| Crystal | Symmetry | Functional | Remark | top zone-centre optical mode [1/cm] |
|---|---|---|---|---|
| intermetallic PtAgCu₂ | P4/mmm, #123 | PBEsol | without LO-TO splitting | 229 |
| Hf₂Ti₃CN₄ | I4mm, #107 | PBEsol | without LO-TO splitting | 676 |